First-principles data

PBEsol (partly with r²SCAN force constants) + T-matrix and Boltzmann transport predicts that oxygen substituting for carbon in 4H-SiC (P6_3mc) (4H, hex. C site, net charge +2, 1E+20 defects/cc, excl. free-carrier scattering, orientation avg.) (remark: the same calculation in r2SCAN missed its lab check on dopants that give free carriers; the defect's scattering is probably a little low) has a κL (300 K, defect IFC perturbation only) of 240 W m-1 K-1.